{"formula": "amorphous oxide of In and Ga in the atomic ratio 1:2", "case": "Ga atom (neighbours O at 1.79, 1.83, 1.86 and 1.90 Å; nearest metal Ga at 2.92 Å; 2.4 Å from the defect) at interstitial H (charge +1; as a hydroxyl; nearest metals Ga at 2.4 Å, Ga at 2.4 Å, Ga at 3.0 Å, Ga at 3.1 Å and In at 3.4 Å)", "xc": "LAK ΔSCF on r2SCAN geometries", "remark": "not checked against measurements; a learned potential made the glass; without the cell's charged background, about 0.2 eV higher per unit of positive charge", "core-level Ga 2p binding-energy shift (relative to its element's mean in the defect-free film) [eV]": 0.58}
{"formula": "amorphous oxide of In and Ga in the atomic ratio 1:5", "case": "Ga atom (with a share of the trapped electrons; neighbours O at 1.88, 1.89 and 1.96 Å; nearest metal Ga at 2.41 Å; 2.7 Å from the defect) at interstitial H (charge -1; as a hydroxyl; nearest metals Ga at 2.3 Å, Ga at 2.5 Å, Ga at 2.6 Å, Ga at 2.7 Å and Ga at 2.7 Å)", "xc": "r2SCAN ΔSCF", "remark": "not checked against measurements; a learned potential made the glass; metals trap two of the electrons, and in HSE06 such forms are almost never as stable as charge +1; includes a lasting rearrangement of the glass; without the cell's charged background, about 0.2 eV higher per unit of positive charge", "core-level Ga 2p binding-energy shift (relative to its element's mean in the defect-free film) [eV]": -0.74}
{"formula": "amorphous In-Ga-Zn oxide (In:Ga:Zn = 1:2:1)", "case": "Ga atom (neighbours O at 1.83, 1.84 and 1.85 Å; H at 1.65 Å; nearest metal Zn at 3.05 Å; 1.65 Å from the defect) at an O vacancy holding one H (charge -1; as H on metal; the missing O was bonded to 1 In and 2 Ga; nearest metals Ga at 1.9 Å, Ga at 1.9 Å, Zn at 3.0 Å, Ga at 3.1 Å and Ga at 3.2 Å)", "xc": "r2SCAN ΔSCF", "remark": "not checked against measurements; a learned potential made the glass; it may ionize in a larger cell; metals trap two of the electrons, and in HSE06 such forms are almost never as stable as charge +1; includes a lasting rearrangement of the glass; without the cell's charged background, about 0.2 eV higher per unit of positive charge", "core-level Ga 2p binding-energy shift (relative to its element's mean in the defect-free film) [eV]": -0.20}
{"formula": "non-crystalline InGaZnO4 formed by cooling at 3 kelvin per picosecond", "case": "Ga atom (neighbours O at 1.78, 1.83, 1.85 and 1.95 Å; nearest metal Ga at 3.00 Å; 3.45 Å from the defect) at interstitial H (charge +1; as a hydroxyl; nearest metals In at 2.6 Å, In at 2.6 Å, In at 2.6 Å, Zn at 2.7 Å and Zn at 3.0 Å)", "xc": "HSE06 ΔSCF on r2SCAN geometries", "remark": "not checked against measurements; a learned potential made the glass; without the cell's charged background, about 0.2 eV higher per unit of positive charge", "core-level Ga 2p binding-energy shift (relative to its element's mean in the defect-free film) [eV]": 0.17}
{"formula": "amorphous oxide of Ga and Zn in the atomic ratio 2:1", "case": "Ga atom (neighbours O at 1.83, 1.84 and 1.87 Å; H at 1.59 Å; nearest metal Ga at 2.90 Å; 1.59 Å from the defect) at an O vacancy holding one H (charge +1; as H on metal; the missing O was bonded to 2 Ga and 1 Zn; nearest metals Ga at 1.7 Å, Zn at 2.0 Å, Ga at 2.5 Å, Zn at 2.9 Å and Ga at 3.1 Å)", "xc": "HSE06 ΔSCF on r2SCAN geometries", "remark": "not checked against measurements; a learned potential made the glass; includes a lasting rearrangement of the glass; without the cell's charged background, about 0.2 eV higher per unit of positive charge", "core-level Ga 2p binding-energy shift (relative to its element's mean in the defect-free film) [eV]": -0.18}
{"formula": "amorphous In-Ga-Zn oxide (In:Ga:Zn = 1:3:6)", "case": "Ga atom (with a share of the trapped electrons; neighbours O at 1.86, 1.87 and 1.87 Å; nearest metal Zn at 2.61 Å; 1.63 Å from the defect) at an O vacancy (charge 0; the missing O was bonded to 1 Ga and 3 Zn; nearest metals Ga at 1.6 Å, Zn at 1.7 Å, Zn at 1.8 Å, Zn at 2.7 Å and Zn at 3.0 Å)", "xc": "r2SCAN ΔSCF", "remark": "not checked against measurements; a learned potential made the glass", "core-level Ga 2p binding-energy shift (relative to its element's mean in the defect-free film) [eV]": -0.63}
{"formula": "amorphous Ga-Zn oxide (Ga:Zn = 1:1)", "case": "Ga atom (neighbours O at 1.85, 1.87 and 1.91 Å; H at 1.55 Å; nearest metal Ga at 3.09 Å; 1.55 Å from the defect) at interstitial H (charge -1; as H on metal; nearest metals Ga at 1.6 Å, Ga at 2.5 Å, Zn at 2.7 Å, Ga at 2.8 Å and Zn at 3.0 Å)", "xc": "HSE06 ΔSCF on r2SCAN geometries", "remark": "not checked against measurements; a learned potential made the glass; usually not the lowest form at this charge; includes a lasting rearrangement of the glass; without the cell's charged background, about 0.2 eV higher per unit of positive charge", "core-level Ga 2p binding-energy shift (relative to its element's mean in the defect-free film) [eV]": -0.24}
{"formula": "amorphous HfO2 on amorphous InGaZn4O7", "case": "Ga atom (bonded to 3 O at 1.86 to 1.92 Å and 1 N at 1.87 Å; bonded to the added N; 0.6 Å into the amorphous InGaZn4O7 from the interface) at an O vacancy with added N (charge -1; 0.9 Å into the amorphous InGaZn4O7 from the interface) in a stack", "xc": "HSE06 ΔSCF", "remark": "atoms' shifts narrowly missed their lab check; one small model of the interface", "core-level Ga 2p binding-energy shift (relative to the mean line inside the amorphous InGaZn4O7 without the defect) [eV]": -0.74}
{"formula": "amorphous oxide with a metal composition of In:Ga:Zn = 1:4:1", "case": "Ga atom (neighbours O at 1.85, 1.87, 1.90 and 1.90 Å; nearest metal Ga at 3.08 Å), defect-free, quenched sample 5", "xc": "HSE06 ΔSCF on r2SCAN geometries", "remark": "not checked against measurements; a learned potential made the glass", "core-level Ga 2p binding-energy shift (relative to its element's mean in the defect-free film) [eV]": 0.28}
{"formula": "amorphous oxide with a metal composition of In:Ga:Zn = 1:3:2", "case": "Ga atom (neighbours O at 1.83, 1.84, 1.85 and 1.85 Å; nearest metal Zn at 2.90 Å; 2.33 Å from the defect) at an O vacancy (charge +2; the missing O was bonded to 1 In, 2 Ga and 1 Zn; nearest metals In at 2.0 Å, Ga at 2.3 Å, Zn at 2.4 Å, Ga at 2.4 Å and In at 2.7 Å)", "xc": "HSE06 ΔSCF on r2SCAN geometries", "remark": "not checked against measurements; a learned potential made the glass; includes a lasting rearrangement of the glass; without the cell's charged background, about 0.2 eV higher per unit of positive charge", "core-level Ga 2p binding-energy shift (relative to its element's mean in the defect-free film) [eV]": 0.20}
{"formula": "amorphous Ga-Zn oxide (Ga:Zn = 1:2)", "case": "random atom, defect-free", "xc": "r2SCAN ΔSCF", "remark": "not checked against measurements; a learned potential made the glass", "core-level Ga 2p binding-energy shift (relative to its element's mean in the defect-free film, mean over 14 sites) [eV]": -0.06, "core-level Ga 2p binding-energy shift (relative to its element's mean in the defect-free film, lowest of 14 sites) [eV]": -0.61, "core-level Ga 2p binding-energy shift (relative to its element's mean in the defect-free film, highest of 14 sites) [eV]": 0.47, "scatter (1σ) of the core-level Ga 2p binding-energy shift (over 14 sites) [eV]": 0.31, "core-level O 1s binding-energy shift (relative to its element's mean in the defect-free film, mean over 56 sites) [eV]": 0.01, "core-level O 1s binding-energy shift (relative to its element's mean in the defect-free film, lowest of 56 sites) [eV]": -0.82}
{"formula": "zinc-blende GaP", "sg": "F-43m, cubic", "case": "vacant P site, charge -3, atom: Ga with 3 P at 2.42 to 2.57 Å and 2 Ga at 2.84 Å, 1.8 Å from the defect", "xc": "r2SCAN ΔSCF", "remark": "such values missed their lab check, which had only other elements; metastable, as the same atoms form a lower defect; one k-point can split like atoms by about 0.3 eV", "core-level Ga 2p binding-energy shift (relative to the perfect crystal) [eV]": -1.67, "initial-state part of the Ga 2p shift (relative to the perfect crystal) [eV]": -1.49, "final-state (screening) part of the Ga 2p shift (relative to the perfect crystal) [eV]": -0.18}
{"formula": "amorphous oxide with a metal composition of In:Ga:Zn = 3:2:1", "case": "Ga atom (neighbours O at 1.98, 2.01, 2.03, 2.07 and 2.32 Å; H at 1.59 Å; nearest metal In at 3.20 Å; 1.59 Å from the defect) at interstitial H (charge -1; as H on metal; nearest metals Ga at 1.6 Å, Ga at 2.9 Å, In at 3.0 Å, Zn at 3.5 Å and Ga at 3.5 Å)", "xc": "LAK ΔSCF on r2SCAN geometries", "remark": "not checked against measurements; a learned potential made the glass; usually not the lowest form at this charge; without the cell's charged background, about 0.2 eV higher per unit of positive charge", "core-level Ga 2p binding-energy shift (relative to its element's mean in the defect-free film) [eV]": -0.39}
{"formula": "amorphous oxide of In and Ga in the atomic ratio 2:1", "case": "Ga atom (with a share of the trapped electrons; neighbours O at 1.93, 1.94, 2.02 and 2.04 Å; nearest metal In at 2.80 Å; 3.29 Å from the defect) at interstitial H (charge -1; as a hydroxyl; nearest metals Ga at 2.5 Å, In at 2.7 Å, In at 2.8 Å, In at 3.0 Å and In at 3.1 Å)", "xc": "HSE06 ΔSCF on r2SCAN geometries", "remark": "not checked against measurements; a learned potential made the glass; it may ionize in a larger cell; metals trap two of the electrons, and in HSE06 such forms are almost never as stable as charge +1; includes a lasting rearrangement of the glass; without the cell's charged background, about 0.2 eV higher per unit of positive charge", "core-level Ga 2p binding-energy shift (relative to its element's mean in the defect-free film) [eV]": -0.60}
{"formula": "Ga2O3 in the amorphous phase", "case": "Ga atom (with a share of the trapped electrons; neighbours O at 1.95, 1.97, 1.99 and 2.04 Å; nearest metal Ga at 2.44 Å; 2.59 Å from the defect) at interstitial H (charge -1; as a hydroxyl; nearest metals Ga at 2.4 Å, Ga at 2.6 Å, Ga at 3.0 Å, Ga at 3.4 Å and Ga at 3.4 Å)", "xc": "LAK ΔSCF on r2SCAN geometries", "remark": "not checked against measurements; a learned potential made the glass; metals trap two of the electrons; includes a lasting rearrangement of the glass; without the cell's charged background, about 0.2 eV higher per unit of positive charge", "core-level Ga 2p binding-energy shift (relative to its element's mean in the defect-free film) [eV]": -0.30}
{"formula": "amorphous In-Ga-Zn oxide (In:Ga:Zn = 5:1:6)", "case": "Ga atom (with a share of the trapped electrons; neighbours O at 1.87, 1.93 and 2.10 Å; H at 1.82 Å; nearest metal In at 2.77 Å; 1.59 Å from the defect) at an O vacancy holding one H (charge -1; as H on metal; the missing O was bonded to 2 In and 1 Ga; nearest metals Ga at 1.6 Å, In at 1.7 Å, In at 2.4 Å, Zn at 3.3 Å and Zn at 3.7 Å)", "xc": "HSE06 ΔSCF on r2SCAN geometries", "remark": "not checked against measurements; a learned potential made the glass; it may ionize in a larger cell; metals trap two of the electrons, and in HSE06 such forms are almost never as stable as charge +1; without the cell's charged background, about 0.2 eV higher per unit of positive charge", "core-level Ga 2p binding-energy shift (relative to its element's mean in the defect-free film) [eV]": -0.51}
{"formula": "pseudomorphic Al0.25Ga0.75N on GaN(0001)", "case": "Ga atom (bonded to 3 N at 1.97 to 2.10 Å and 1 Ga at 2.67 Å; 1.8 Å from the defect's centre; 3.9 Å into the GaN from the interface at the N face (000-1) of GaN) at an N vacancy (charge -1; 3.6 Å into the GaN from the interface at the N face (000-1) of GaN) in a stack", "xc": "HSE06 ΔSCF", "remark": "atoms' shifts narrowly missed their lab check; one small model of the interface; the alloy is an ordered stand-in", "core-level Ga 2p binding-energy shift (relative to the same atom without the defect) [eV]": -0.84}
{"formula": "amorphous In-Ga-Zn oxide (In:Ga:Zn = 2:3:1)", "case": "Ga atom (with a share of the trapped electrons; neighbours O at 1.85, 1.94 and 2.00 Å; nearest metal Ga at 2.47 Å; 0.93 Å from the defect) at an O vacancy (charge 0; the missing O was bonded to 2 Ga and 1 Zn; nearest metals Ga at 0.9 Å, Ga at 2.0 Å, Zn at 2.2 Å, Zn at 2.9 Å and Ga at 3.2 Å)", "xc": "HSE06 ΔSCF on r2SCAN geometries", "remark": "not checked against measurements; a learned potential made the glass; includes a lasting rearrangement of the glass", "core-level Ga 2p binding-energy shift (relative to its element's mean in the defect-free film) [eV]": -0.10}
{"formula": "amorphous oxide with a metal composition of In:Ga:Zn = 1:1:2", "case": "Ga atom (with a share of the trapped electrons; neighbours O at 1.85, 1.90 and 1.92 Å; nearest metal Zn at 2.57 Å; 1.43 Å from the defect) at an O vacancy (charge 0; the missing O was bonded to 1 Ga and 3 Zn; nearest metals Ga at 1.4 Å, Zn at 1.7 Å, Zn at 1.7 Å, Zn at 2.3 Å and Zn at 3.3 Å)", "xc": "r2SCAN ΔSCF", "remark": "not checked against measurements; a learned potential made the glass", "core-level Ga 2p binding-energy shift (relative to its element's mean in the defect-free film) [eV]": -0.37}
{"formula": "amorphous oxide with a metal composition of In:Ga:Zn = 10:1:1", "case": "Ga atom (with a share of the trapped electrons; neighbours O at 1.87, 1.88 and 1.89 Å; nearest metal In at 2.76 Å; 1.61 Å from the defect) at an O vacancy with one H 2.5 Å away (charge -1; as H on metal; the missing O was bonded to 2 In and 1 Ga; the metals nearest to the vacant site are In at 1.4 Å, Ga at 1.6 Å, In at 2.2 Å, In at 3.2 Å and In at 3.5 Å)", "xc": "r2SCAN ΔSCF", "remark": "not checked against measurements; a learned potential made the glass; metals trap two of the electrons, and in HSE06 such forms are almost never as stable as charge +1; without the cell's charged background, about 0.2 eV higher per unit of positive charge", "core-level Ga 2p binding-energy shift (relative to its element's mean in the defect-free film) [eV]": 0.05}